First-principles data

* aqueous [Rh(C5H7O2)(H2O)4]²⁺, octahedral, singlet, ligand bound by 2 carbonyl O; ligand, in any protonation state: acetylacetonate: ωB97M-V/SMD//B3LYP-D4 with no outer waters Wiberg bond order between Rh and the ligand's carbonyl O 0.48, lowest Wiberg index between rhodium and an aqua ligand 0.29, maximum Rh–OH₂ Wiberg bond index 0.35